DFT results

Calculations on the etch step (*Si)2(*SiH)SiH + HBr(g) → (*Si)(*SiH)SiHBr + *SiH (HBr breaking the Si-Si back bond) on Si(100)-(2×1) slab fully H-capped at the dimers, one H per dimer atom (surface unit cell of 1.18 nm²) with RPBE//r2SCAN+rVV10 (remark: not checked against measurements) yield an adsorption energy before reaction (negative if bound) of 0.14 eV and a reaction energy (from the separated reactants to the product) of 0.22 eV.
Calculations on the product complex of the gas-phase ligand exchange GeCl4 + Al(CH3)3 → GeCl3CH3 + Al(CH3)2Cl (singlet) with ωB97X-D3(BJ) yield a Ge-Cl distance (bond that the reaction breaks) of 3.61 Å, a Ge-Cl Mayer bond order (bond that the reaction breaks) of 0.05, a Al-C distance (bond that the reaction breaks) of 3.98 Å, a Al-C Mayer bond order (bond that the reaction breaks) of 0.00, a Ge-C distance (bond that the reaction forms) of 1.91 Å and a Ge-C Mayer bond order (bond that the reaction forms) of 1.11.
Calculations on the second transition state in the aqueous cleavage of the Ga-As bond of Ga(OH)2(H2O)-AsH2 (a cluster model of GaAs) by acid hydrolysis with H3O⁺ (2 further explicit waters, etchant at 1 mol/L, hydrolysis; at this point: Ga-As breaks) with B3LYP-D4/C-PCM yield a Ga-As distance (bond to the leaving group) of 3.581 Å and a magnitude of the imaginary frequency of 46 cm-1.
With r²SCAN, we obtain for germanium [Fd3̄m] ([100] tensile test at a constant confining pressure of 8 GPa, other stresses relaxed, stress and strain measured from the hydrostatically compressed state) (remark: past the first instability in r2SCAN) a true tensile stress (at 22.5% tensile strain) of 22.4 GPa, a true tensile stress (at 23.5% tensile strain) of 22.5 GPa, a true tensile stress (at 25% tensile strain) of 22.2 GPa and a true tensile stress (at 27.5% tensile strain) of 21.0 GPa.